First-principles data

isolated Ir adatom on Ir(111) with in-surface Sn at a concentration of 1/4 ML; PBEsol (remark: not checked against measurements; the added element's arrangement is assumed); hopping diffusion barrier in the easiest direction 0.625 eV; barrier for exchange with a surface atom 0.725 eV
single Ru adatom on the W(110) surface alloy with 25 at.% Al in the outermost layer; PBEsol (remark: not checked against measurements; the added element's arrangement is assumed); hopping diffusion barrier in the easiest direction 1.234 eV
single Ru adatom on a coherently strained Ni bilayer on a substrate of Cu(111); r2SCAN+rVV10 (remark: not checked against measurements; the added element's arrangement is assumed); hopping diffusion barrier in the easiest direction 0.101 eV
single Cu adatom on the Mo(110) surface alloy with 25 at.% Ga in the outermost layer; RPBE (remark: not checked against measurements; the added element's arrangement is assumed); hopping diffusion barrier in the easiest direction 0.432 eV; barrier for exchange with a surface atom 0.972 eV
single Mo adatom on a coherently strained Ru bilayer on a substrate of Rh(111); PBEsol (remark: not checked against measurements; the added element's arrangement is assumed); hopping diffusion barrier in the easiest direction 0.607 eV
lone lead adatom on monolayer MoS2; rev-vdW-DF2 (remark: the same calculation in r2SCAN+rVV10 missed its lab check on barriers); hopping diffusion barrier in the easiest direction 0.127 eV
Au adatom on bare GaN(10-10); HSE06//r2SCAN+rVV10 (remark: the same calculation in r2SCAN+rVV10 missed its lab check on barriers); hopping diffusion barrier in the easiest direction 0.421 eV; hopping diffusion barrier in the second easiest direction 0.641 eV
a single Mo adatom on Si(100)-(2×1), with one H on each dimer atom; HSE06//r2SCAN+rVV10 (remark: the same calculation in r2SCAN+rVV10 missed its lab check on barriers; the adatom is metastable, as it's lower once it enters or rearranges the surface; it may sink or react before it hops; it lies within the top layers, so is no ordinary adatom; assumes that the spin changes freely along the path); hopping diffusion barrier in the easiest direction 0.890 eV
lone Rh ad-atom on Ru(0001); r2SCAN+rVV10 (remark: this method missed its lab check on barriers); hopping diffusion barrier in the easiest direction 0.399 eV
single Ru adatom on the Ta(110) surface alloy with 25 at.% Mo in the outermost layer; PBEsol (remark: not checked against measurements; the added element's arrangement is assumed); hopping diffusion barrier in the easiest direction 0.854 eV
isolated copper adatom on the clean (0001) face of alpha-phase Al2O3; r2SCAN+rVV10 (remark: this method missed its lab check on barriers); hopping diffusion barrier in the easiest direction 0.245 eV
lone C ad-atom on Al(111); r2SCAN+rVV10 (remark: this method missed its lab check on barriers); hopping diffusion barrier in the easiest direction 0.622 eV
isolated Si adatom on clean, distorted cubic TaN(100); r2SCAN+rVV10 (remark: this method missed its lab check on barriers; the adatom is metastable, as it's lower once it enters or rearranges the surface; it may sink or react before it hops; the slab's magnetism may be an artefact; a soft, vacancy-free slab, unlike the real crystal); hopping diffusion barrier in the easiest direction 1.311 eV; hopping diffusion barrier in the second easiest direction 1.315 eV
a single C adatom on Co(0001); RPBE (remark: the same calculation in r2SCAN+rVV10 missed its lab check on barriers; a lower route may have been missed); hopping diffusion barrier in the easiest direction 0.279 eV
a single Cu adatom on Ni(100); RPBE (remark: the same calculation in r2SCAN+rVV10 missed its lab check on barriers); hopping diffusion barrier in the easiest direction 0.482 eV
lone Cu atom adsorbed on H-covered Ge(100)-2×1 (two H per dimer, one on each Ge atom); HSE06//r2SCAN+rVV10 (remark: the same calculation in r2SCAN+rVV10 missed its lab check on barriers; the adatom is metastable, as it's lower once it enters or rearranges the surface); hopping diffusion barrier in the easiest direction 0.074 eV; hopping diffusion barrier in the second easiest direction 0.216 eV